First-principles data

AgTeTl (space group #62) / DFT (PBEsol) / theoretical minimum direct band gap: 0.639 eV
Hf₂S₆Zr (space group #164) / LDA (VWN) / theoretical minimum direct band gap: 1.419 eV
ordered Ge₀.₂₅Si₀.₇₅O₂ (space group #81) / DFT (PBE) / theoretical minimum direct band gap: 5.316 eV
lanthanum yttriate (space group #164), (0001) biaxial strain, ε = +3.6% / HSE06@PBE / theoretical minimum direct band gap: 5.431 eV
trizinc diphosphide (space group #206) / r2SCAN+rVV10 / theoretical minimum direct band gap: 0.612 eV; vs observed: Zn3P2 (P42/nmc): band gap 1.5 eV
ordered In₀.₅Ga₀.₅Se (space group #186) / PBE+D3(BJ) / theoretical minimum direct band gap: 0.409 eV
KP₃Sn₃ (space group #62) / HSE06@PBE / theoretical minimum direct band gap: 1.632 eV
GaAlN2 (space group P3m1) / DFT-LDA / theoretical minimum direct band gap: 2.740 eV